| Formula | Space group | Theory | Mean hole effective mass m_h* [mₑ] |
|---|---|---|---|
| CaMnCdP2 | P21/m | r2SCAN+rVV10, averaged at 300 K | 0.49 |